Within r2SCAN, CrSi2-type HfSn2 is found to have an enthalpy of formation of -0.27 eV/atom.

Within r2SCAN, ordered Cd0.75Zn0.25Te (I-42m, tetragonal) is found to have an enthalpy of formation of -0.56 eV/atom.

Within r2SCAN, RbPrB12O (Imm2, orthorhombic) (NM calculation) is found to have an enthalpy of formation of -0.53 eV/atom.

ZrGeO4 (I4_1/amd, tetragonal) was studied in HSE06, where its enthalpy of formation equals -2.65 eV/atom.